{"compound": "orthorhombic barium metasilicate (BaSiO3)", "space_group": "#19", "system": "under biaxial strain of +2.4% in the (001) plane, other dimensions fixed", "measured": "unstrained BaSiO3 (P212121): refractive index = 1.67", "method": "HSE06+BSE", "reflectance R at λ = 589 nm [%]": 7.576, "589 nm refractive index": 1.760}
{"compound": "rhombohedral ordered Ga0.6Al0.4P0.8Sb0.2", "space_group": "#160", "system": "ε_biax = -2.25% in the (11-20) plane", "method": "DFT-r2SCAN", "reflectance R at λ = 589 nm [%]": 30.95, "589 nm refractive index": 3.506, "extinction coefficient k at 589 nm": 0.073, "193 nm refractive index": 1.537, "extinction coefficient k at 193 nm": 2.832}
{"compound": "tetragonal Pd5PbAs", "space_group": "#123", "system": "ε_biax = -1.6% in the (001) plane", "method": "OFR2", "reflectance R at λ = 589 nm [%]": 63.81, "589 nm refractive index": 2.806, "extinction coefficient k at 589 nm": 4.066, "193 nm refractive index": 1.496, "extinction coefficient k at 193 nm": 1.794}
{"compound": "cubic germanium diphosphide (GeP2)", "space_group": "#205", "method": "DFT-PBEsol", "reflectance R at λ = 589 nm [%]": 52.70, "589 nm refractive index": 3.960, "extinction coefficient k at 589 nm": 2.981, "193 nm refractive index": 1.092, "extinction coefficient k at 193 nm": 3.007}
{"compound": "tetragonal Hf2RhCu3", "space_group": "#99", "method": "DFT-PBEsol", "reflectance R at λ = 589 nm [%]": 45.30, "589 nm refractive index": 3.624, "extinction coefficient k at 589 nm": 2.263, "193 nm refractive index": 1.371, "extinction coefficient k at 193 nm": 2.334}
{"compound": "cubic Ti3NbAl12", "space_group": "#229", "method": "OFR2", "reflectance R at λ = 589 nm [%]": 49.15, "589 nm refractive index": 3.058, "extinction coefficient k at 589 nm": 2.754, "193 nm refractive index": 0.985, "extinction coefficient k at 193 nm": 3.253}
{"compound": "tetragonal ZrPtGe2", "space_group": "#129", "method": "DFT-PBEsol", "reflectance R at λ = 589 nm [%]": 64.47, "589 nm refractive index": 3.042, "extinction coefficient k at 589 nm": 4.232, "193 nm refractive index": 1.661, "extinction coefficient k at 193 nm": 2.319}
{"compound": "tetragonal Lu2Ni4InSi3", "space_group": "#115", "system": "lattice fixed to that of La2Ni4InSi3", "method": "DFT-PBEsol", "reflectance R at λ = 589 nm [%]": 52.23, "589 nm refractive index": 2.341, "extinction coefficient k at 589 nm": 2.905, "193 nm refractive index": 1.490, "extinction coefficient k at 193 nm": 2.295}
{"compound": "Ti3Fe4Ga", "space_group": "P4/mmm", "system": "+4.5% biaxial strain in the (001) plane, other dimensions held", "method": "DFT-PBEsol", "reflectance R at λ = 589 nm [%]": 59.73, "589 nm refractive index": 4.640, "extinction coefficient k at 589 nm": 3.779, "193 nm refractive index": 1.222, "extinction coefficient k at 193 nm": 2.292}
{"compound": "orthorhombic MgVGaO4", "space_group": "#74", "method": "DFT-PBEsol", "reflectance R at λ = 589 nm [%]": 11.97, "589 nm refractive index": 2.044, "extinction coefficient k at 589 nm": 0.148, "193 nm refractive index": 2.206, "extinction coefficient k at 193 nm": 1.073}
{"compound": "Hf5Si3", "space_group": "P63/mcm", "method": "DFT-r2SCAN", "reflectance R at λ = 589 nm [%]": 53.49, "193 nm refractive index": 2.180, "extinction coefficient k at 193 nm": 2.095}
{"compound": "rock-salt zinc(II) sulfide", "system": "under biaxial strain of -2.4% in the (001) plane, other dimensions fixed", "measured": "unstrained ZnS (phase not stated): refractive index = 2.37 (single value)", "method": "DFT-PBEsol", "reflectance R at λ = 589 nm [%]": 29.77, "589 nm refractive index": 3.402, "extinction coefficient k at 589 nm": 0.009, "193 nm refractive index": 1.475, "extinction coefficient k at 193 nm": 2.550}